{"formula": "rhombohedral ZnRh₃La₂", "sg": "R3̄m", "case": "neutral Hᵢ, 24 atoms per supercell, pure elements as reference", "xc": "r²SCAN", "formation energy E_f [eV]": -0.2}
{"formula": "BaCaRh2Ge2", "sg": "P4mm", "case": "neutral Rh vacancy, 24-atom cell, from the pure elements", "xc": "r2SCAN+SOC", "remark": "doubtful: it includes the strain energy of another functional's geometry", "formation energy E_f [eV]": 2.2}
{"formula": "tetragonal VAgF₆", "sg": "P4₂/mcm", "case": "neutral antisite vanadium on the Ag sublattice, 32 atoms per supercell, pure elements as reference", "xc": "GGA-PBEsol", "formation energy E_f [eV]": -3.1}
{"formula": "trigonal In₆N₅As", "sg": "P3m1", "case": "neutral V_In (site 6 of 6), 36 atoms per supercell, pure elements as reference", "xc": "PBEsol+D3", "remark": "doubtful: it includes the strain energy of another functional's geometry", "formation energy E_f [eV]": 5.1}
{"formula": "LaRh6Ge4", "sg": "P-6m2", "case": "neutral N interstitial, 33-atom cell, from the pure elements", "xc": "GGA-PBEsol", "formation energy E_f [eV]": 2.0}
{"formula": "tetragonal V₅TiSb₂", "sg": "P4̄m2", "case": "neutral v_V (site 1 of 2), 32 atoms per supercell, pure elements as reference", "xc": "r2SCAN+SOC", "remark": "doubtful: it includes the strain energy of another functional's geometry", "formation energy E_f [eV]": 1.5}
{"formula": "tetragonal Zn₄AgCa₂Ge₃", "sg": "P4̄m2", "case": "neutral Zn_Ca, 30 atoms per supercell, pure elements as reference", "xc": "HSE", "remark": "doubtful: it includes the strain energy of another functional's geometry", "formation energy E_f [eV]": 2.7}
{"formula": "Ta2W2SSe7", "sg": "P3m1", "case": "neutral Ta vacancy (site 2 of 2), 48-atom cell, from the pure elements", "xc": "DFT-LDA", "remark": "doubtful: it includes the strain energy of another functional's geometry", "formation energy E_f [eV]": 3.9}
{"formula": "rhombohedral ZnNiCaSr", "sg": "R3m", "case": "neutral V_Zn, 28 atoms per supercell, pure elements as reference", "xc": "GGA-PBEsol", "formation energy E_f [eV]": 1.2}
{"formula": "Ti2WSi2", "sg": "P4/mbm", "case": "neutral W vacancy, 30-atom cell, from the pure elements", "xc": "HSE", "remark": "doubtful: it includes the strain energy of another functional's geometry", "formation energy E_f [eV]": 2.9}
{"formula": "monoclinic ordered Cd₀.₈Hg₀.₂S₀.₄Se₀.₆", "sg": "Cm", "case": "neutral V_Se (next to 4 Cd), 30 atoms per supercell, pure elements as reference", "xc": "HSE", "remark": "doubtful: it includes the strain energy of another functional's geometry", "formation energy E_f [eV]": 3.1}
{"formula": "rhombohedral Al₇P₃As₄", "sg": "R3m", "case": "neutral V_Al (site 5 of 7), 42 atoms per supercell, pure elements as reference", "xc": "rev-vdW-DF2", "remark": "doubtful: it includes the strain energy of another functional's geometry", "formation energy E_f [eV]": 4.0}